Simulation summary

According to hybrid DFT (HSE06), Tl2Mn2AsS6 (space group C2/m) has a calculated band gap of 0.00 eV. According to DFT (r2SCAN), Sc4BiSb2 (space group I-42d) has a calculated band gap of 0.00 eV.